Si$_{3}$GeSn$_{2}$ (P3m1, trigonal), biaxially strained by -2.25% in the (0001) plane; MACE-MPA-0 (machine-learned potential); energy relative to the unstrained cell 9.815 meV/atom; mean in-plane stress, positive in tension -2.780 GPa